First-principles data

Within r2SCAN on HSE06 geometries, Ti_{Mg}-v_{Mg} in rock-salt MgO (charge +2, spin 1, about C2v symmetry, nucleus: Mg with 6 O at 2.06 to 2.13 Å, 2.13 Å from the atom with the most spin) (remark: HSE06, which gave the structure, may spread the hole too far; the isotropic part lacks core polarization) is found to have a ²⁵Mg isotropic hyperfine coupling constant of 1.69 MHz and an anisotropic ²⁵Mg hyperfine coupling constant b (A∥ = a + 2b) of 0.06 MHz.